Computed values

formula; space group; case; method; mean strain normal to the load axis [%]
CdHgTe2; P3m1; +2.4% uniaxial strain along [1-100]; DFT (PBE); -0.783
InAl2N3; P3m1; -3% uniaxial strain along [1-100]; DFT (PBEsol); 0.825